Computed values

Formula; Symmetry; System; Method; Result
SrAuGa; Pnma; -; r2SCAN+rVV10; volume 23.1 Å³/atom
Li2O6TeZr; R3, #146; -; HSE06 hybrid DFT; calculated least direct gap 5.21 eV
La3MgN; Pm-3m; (210) surface; r2SCAN meta-GGA; surface energy 0.89 J/m2
In16LuS48Sc15; P1, #1; -; HSE06+D3; "density 3.91 g/cm³; energy above competing phases 51 meV/atom"
OS8; Pca21, #29; -; r2SCAN+rVV10; "shear modulus 8 GPa; Young's modulus 19 GPa"
CCoNa3O7P; P21/m, #11; -; r2SCAN+U; magnetic moment 0.00 μB/atom
Al4CoFe3; P4/mmm, #123; -; r2SCAN, from the Fermi surface; mean plasma frequency 2.74 eV
Bi11In20SbSe48; F222, #22; NM calculation; HSEsol; calculated band gap 1.69 eV